Simulation summary

WPt2Cu (P4/mmm) | HSE06 | compression modulus: 236 GPa
In3P2As (No. 115) | PET-OMat-S (machine-learned potential) | second-order elastic constant C44: 38.82 GPa | ν_VRH: 0.271 | empirical-model Hv: 4.428 GPa | polycrystalline longitudinal sound velocity: 4.387 km/s | vt (polycrystal): 2.460 km/s | elastic-constant Debye temperature TD: 270.1 K
MgLaCuP2 (No. 156) | r²SCAN | electron effective mass m*: 0.53 m_e
InAl3P3As (No. 156) | TASK | calculated band gap: 2.40 eV
SnGeSi4 (No. 119), under biaxial strain of -2.25% in the (001) plane, other dimensions fixed | PET-OMat-S (machine-learned potential) | strain-induced change in total energy: 12.69 meV per atom | mean biaxial stress (tension positive): -4.075 GPa
Pb2CGe (No. 42) | HSE06 | calculated band gap: 0.00 eV
PdAl2 (No. 225), (001)-plane biaxial strain: +3.6% | optB88-vdW | average volume per atom: 18.6 Å³ per atom
BaWSe4 (No. 141), under biaxial strain of +2% in the (001) plane, other dimensions fixed | r²SCAN | strain-induced change in total energy: 3.655 meV per atom | mean biaxial stress (tension positive): 0.736 GPa